Simulation summary

DFT (r2SCAN) gives trigonal Al2Pd2Ir3Zr2KSbAs (P3m1, #156) a density of 9.09 g/cm³, an energy above competing phases of 85 meV/atom, a cohesive energy of 5.41 eV/atom and a states at Fermi level of 0.26 per eV per atom.
DFT (r2SCAN) gives La12NiBi6Se5 (C2/m) a density of 7.18 g/cm³, an energy above competing phases of 45 meV/atom, a cohesive energy of 4.83 eV/atom and a states at Fermi level of 0.36 per eV per atom.
r2SCAN+U gives monoclinic TiScCuO4 (C2/m, #12) a density of 3.78 g/cm³ and an energy above competing phases of 43 meV/atom.
DFT (r2SCAN) predicts that orthorhombic VNaB2O6 (Cmc2_1, #36) has a density of 2.11 g/cm³, an energy above competing phases of 54 meV/atom and a cohesive energy of 6.00 eV/atom.
r2SCAN+rVV10 predicts that Li2BeGeSe4 (Pmn21) has a density of 4.00 g/cm³, an energy above competing phases of 27 meV/atom and a cohesive energy of 3.64 eV/atom.
DFT (r2SCAN) predicts that hexagonal PdCa2 (P-62m, #189) has a density of 3.84 g/cm³, an energy above competing phases of 37 meV/atom, a cohesive energy of 3.26 eV/atom and a states at Fermi level of 0.52 per eV per atom.
DFT (r2SCAN) gives rhombohedral Al3Re9Hf4Sc2 (R-3m, #166) a density of 13.96 g/cm³, an energy above competing phases of 9 meV/atom, a cohesive energy of 6.73 eV/atom and a states at Fermi level of 0.41 per eV per atom.
r2SCAN+rVV10 predicts that rhombohedral InNaTe2 (R-3m, #166) has a density of 5.49 g/cm³, an energy above competing phases of 32 meV/atom and a cohesive energy of 2.88 eV/atom.
DFT (r2SCAN) predicts that orthorhombic Mg3Lu2O6 (Cmc2_1, #36) has a density of 7.08 g/cm³, an energy above competing phases of 110 meV/atom and a cohesive energy of 6.07 eV/atom.
DFT (r2SCAN) gives orthorhombic AuSc2N (Cmcm, #63) (non-spin-polarized) a density of 8.06 g/cm³, a cohesive energy of 5.45 eV/atom and a states at Fermi level of 0.674 per eV per atom.
LAK gives tetragonal Cd4Mg4Se3S5 (P-4m2, #115) a density of 3.80 g/cm³.
r2SCAN+rVV10 gives orthorhombic Sn2Ge9Si4 (C222_1, #20) a density of 4.71 g/cm³, an energy above competing phases of 48 meV/atom and a cohesive energy of 4.13 eV/atom.
r2SCAN+rVV10 gives rhombohedral AuAsS2 (R-3, #148) a density of 6.57 g/cm³, an energy above competing phases of 114 meV/atom and a cohesive energy of 3.28 eV/atom.
r2SCAN+rVV10 predicts that orthorhombic V2ZnO6 (Ccce, #68) has a density of 4.19 g/cm³, an energy above competing phases of 120 meV/atom and a cohesive energy of 5.44 eV/atom. As measured, V2ZnO6 (C2) has a density of 4.35 g/cm³.
DFT (r2SCAN) predicts that orthorhombic Al3Rh5 (Cmmm, #65) has a density of 9.15 g/cm³, an energy above competing phases of 84 meV/atom, a cohesive energy of 5.54 eV/atom and a states at Fermi level of 0.48 per eV per atom.
r2SCAN+rVV10 gives monoclinic Tb2Br3 (C2/m, #12) a density of 6.29 g/cm³ and an energy above competing phases of -16 meV/atom.